Formula	Symmetry	System	Method	Remark	Result
Sr$_{2}$MnO$_{3}$F	P4/nmm, #129	-	PBEsol	not the ground state	density of states N(E) averaged over approximately E$_{F}$ ± 0.4 eV 0.163 states/eV per atom; spin polarisation in the vicinity of the Fermi level 91.33 %; maximum local spin moment 3.217 Bohr magnetons
Cs$_{2}$LiPO$_{4}$	Cmc2$_{1}$, #36	Pt atom occupying a Li lattice site (Pt$_{\mathrm{Li}}$), substitution level 1/4	HSE06	-	ΔE$_{sub}$ 5.43 eV
ZrCoGe	P4/nmm	(001) surface, 6.4 Å film	PBEsol+DMFT	-	largest long-lived d-shell local moment in the paramagnetic state 0.358 Bohr magnetons; max. instantaneous d moment 1.428 Bohr magnetons; quasiparticle mass renormalization 1.435
ZrTi4Co	P4/mmm	-	r²SCAN	-	V/N 16.8 Å³ per atom
InBN$_{2}$	I$\bar{4}$2d, #122	-	SevenNet-0+D3(BJ) (machine-learned potential)	-	formation energy -0.36 eV atom⁻¹
BaMg$_{4}$In$_{8}$	C2/m, #12	neutral H at an interstitial site (H$_{\mathrm{i}}$), pure-element reservoirs, 26-atom supercell	HSE06	doubtful: it includes the strain energy of another functional's geometry	E$_{form}$ 0.32 eV
HfZrTiNi4P4	Pm	-	HSE06	doubtful: the average over energy may be far from the value at the Fermi level itself, and can even change the other way	density of states N(E) averaged over approximately E$_{F}$ ± 0.4 eV 0.189 states/eV per atom
monoclinic gallium sesquisulfide	-	Sb atom occupying a S lattice site (Sb$_{\mathrm{S}}$) (site 1 of 3), substitution level 1/24	HSE06	-	unit cell dimension a 11.31 Å; b-axis length 6.594 Å; unit cell dimension c 7.157 Å; avg. dopant–NN distance (3 neighbors) 2.603 Å; change in cell volume per atom 2.127 %
AuBi$_{2}$Sb	R$\bar{3}$m, #166	(10$\bar{1}$0) surface, t$_{film}$ = 3.7 Å	PBEsol	-	work function φ 4.32 eV
CdZnSSe	Pmn2$_{1}$, #31	(100) surface, t$_{film}$ = 14.2 Å	PBEsol+D3	-	ionization potential 5.78 eV
Ba3Sc2Sb4	C2/m	neutral Ba vacancy (12-fold site), 36-atom cell, from the pure elements	HSE06	doubtful: it includes the strain energy of another functional's geometry	E$_{form}$ 3.66 eV
δ-Al$_{3}$Ni$_{2}$	-	Sb atom occupying an Al lattice site (Sb$_{\mathrm{Al}}$) (6-fold site), substitution level 1/18	HSE06	-	density of states N(E) averaged over approximately E$_{F}$ ± 0.4 eV 0.204 states/eV per atom